| Formula | Case | Functional | Remark | Breaking C-H bond distance at the TS [Å] | Imaginary frequency of the transition state (magnitude, rigid slab) [cm⁻¹] | Transition-state net Bader charge of the adsorbate [e] | ΔZPE‡ (forward) [eV] |
|---|---|---|---|---|---|---|---|
| the reaction cyclo[CH2CH2CH2CH2CH]* → cyclo[CH2CH2CH2CHCH]* + H* on Al/Ru-terminated RuAl(110) | - | rev-vdW-DF2 | - | 1.51 | 749 | -0.34 | -0.09 |
| reaction Ir(CH2CHCHCH2)(Cp)* → Ir(CH2CHCCH2)(Cp)* + H* on Ir(211) precovered with 7.7 CO per nm² | 1.82 nm² cell | rev-vdW-DF2 | - | 1.30 | 248 | 0.46 | -0.18 |
| the reaction cyclo[CCHCHCHCH]* → cyclo[CCCHCHCH]* + H* on Mo/N-terminated β-Mo2N(001) | - | rev-vdW-DF2 | - | 1.75 | 701 | -1.23 | -0.13 |
| splitting of chemisorbed CH₃CHNCH₃ into adsorbed CH₃CNCH₃ and a hydrogen adatom on Al-terminated NiAl(100) | - | rev-vdW-DF2 | - | 1.49 | 688 | -1.54 | -0.15 |
| the reaction CH3CH2I* → CH3CHI* + H* on Ru(0001) precovered with 9.8 CO per nm² | 1.02 nm² cell | rev-vdW-DF2 | further bonds break past the saddle | 1.63 | 828 | 0.29 | -0.16 |
| the reaction CH3CH2CH2CH3* → CH3CH2CH2CH2* + H* on Al-terminated Ni2Al3(10-11) | - | rev-vdW-DF2 | - | 1.48 | 1267 | -0.75 | -0.16 |
| reaction Co(iPr-amd)2* → Co(CH3CH(CH3)NC(CH2)NCH(CH3)CH3)(iPr-amd)* + H* on Si-terminated CoSi2(111) precovered with 16.1 Si per nm² | 1.49 nm² cell, iPr-amd: N,N'-diisopropylacetamidinate | rev-vdW-DF2 | - | 1.86 | 176 | -0.34 | -0.19 |
| CH₄* → CH₃* + H* on the Mo/Si-terminated (110) surface of tetragonal MoSi₂ | - | rev-vdW-DF2 | - | 1.67 | 771 | -0.48 | -0.12 |